Computed values

monoclinic Br₆C₄ in C2/m / MACE-MPA-0+D3(BJ) (machine-learned potential) (remark: doubtful: it relaxed to a cell whose proportions differ from the given one's by over 8%) / lowest q = 0 optical phonon frequency ν_opt (minus sign if imaginary) 16.11 1/cm
monoclinic Cu₅NiRu₂ in C2/m / PET-OMat-S (machine-learned potential) / lowest q = 0 optical phonon frequency ν_opt (minus sign if imaginary) -78.50 1/cm
triclinic C₁₂H₁₂Cl₄N₂Ni in P1̄ / rVV10 / lowest q = 0 optical phonon frequency ν_opt (minus sign if imaginary) 47.34 1/cm
tetragonal Au₄Ni₃ in I4/mmm / PET-OMat-S (machine-learned potential) / lowest q = 0 optical phonon frequency ν_opt (minus sign if imaginary) 44.24 1/cm
tetragonal LaNiPt₂ in P4/mmm / PET-OMat-S (machine-learned potential) / lowest q = 0 optical phonon frequency ν_opt (minus sign if imaginary) 62.46 1/cm
orthorhombic LaO₄W in Cmmm / DFT (PBEsol) / lowest q = 0 optical phonon frequency ν_opt (minus sign if imaginary) -59.27 1/cm
trigonal Cd₂PbSeTe₂ in P3m1 / SevenNet-0 (machine-learned potential) / lowest q = 0 optical phonon frequency ν_opt (minus sign if imaginary) 18.54 1/cm
monoclinic Au₄Pd₂Ti in C2/m / EAM (force field) / lowest q = 0 optical phonon frequency ν_opt (minus sign if imaginary) 64.61 1/cm
rhombohedral Br₂SSr₂ in R3̄m / BEEF-vdW / lowest q = 0 optical phonon frequency ν_opt (minus sign if imaginary) 51.06 1/cm
Hf4Mo in R-3m / PET-OMat-S (machine-learned potential) / lowest q = 0 optical phonon frequency ν_opt (minus sign if imaginary) 68.68 1/cm
tetragonal As₂Cu₂Hf₂SiSn in P4̄m2 / HSE06 hybrid DFT / lowest q = 0 optical phonon frequency ν_opt (minus sign if imaginary) 69.40 1/cm
cubic Cd₁₂Mo in Im3̄ / MACE-MPA-0 (machine-learned potential) / lowest q = 0 optical phonon frequency ν_opt (minus sign if imaginary) 35.15 1/cm